Task: estimate the DFT (r2SCAN) result for an In atom (bonded to 5 O; 3.81 Å from the defect) at interstitial H (charge -1; as H on metal; nearest metals In at 1.9 Å, In at 1.9 Å, In at 2.5 Å, In at 2.8 Å and Zn at 3.3 Å) in amorphous mixed oxide of indium, gallium and zinc in the atomic proportions 5:1:3 (remark: not checked against measurements; a learned potential made the glass; usually not the lowest form at this charge; without the cell's charged background, about 0.2 eV higher per unit of positive charge; with the core hole its sign may differ).
Answer: initial-state In 1s binding-energy shift (relative to its element's mean in the defect-free film) 0.45 eV and initial-state In 1s binding-energy shift (relative to the same atom without the defect) -0.23 eV

Task: estimate the HSE06 (partly with r2SCAN force constants) + T-matrix and Boltzmann transport result for Bi on Al's site in wurtzite AlN (P63mc) (charge +2, no free-carrier scattering, 1e20 defects/cm³, averaged over directions) (remark: the same calculation in r2SCAN missed its lab check on dopants that give free carriers; from a small supercell, whose images affect the defect strongly).
Answer: lattice thermal conductivity at 300 K (with only the defect's mass change) 118 W/(m K)

Q: What does scalar-relativistic Hartree-Fock give for an isolated pair of neutral K atoms (lowest electronic state found, relative to the separate atoms) (remark: not checked against measurements)?
A: The interaction energy (0.2 Å apart) is 7134.5 eV, the interaction energy (0.25 Å apart) is 4594.1 eV, the interaction energy (0.3 Å apart) is 3098.0 eV, the interaction energy (0.35 Å apart) is 2129.1 eV, the interaction energy (0.4 Å apart) is 1518.0 eV and the interaction energy (0.45 Å apart) is 1120.7 eV.

Q: What does harmonic transition-state theory on RPBE//rev-vdW-DF2 give for the reaction Ru(Me-amd)2(CO)2* → Ru(Me-amd)(CO)2* + Me-amd* on Al-terminated RuAl(100) (Me-amd: N,N'-dimethylacetamidinate) (remark: the saddle is mainly another motion than the bond's breaking)?
A: The log10 of the forward rate constant in s⁻¹ (200 °C) is 4.1, the log10 of the forward rate constant in s⁻¹ (300 °C) is 5.6, the log10 of the forward rate constant in s⁻¹ (400 °C) is 6.7, the log10 of the backward rate constant in s⁻¹ (300 °C, per site at unit coverages) is -23.2 and the log10 of the reaction probability per collision from the gas (300 °C) is -16.2.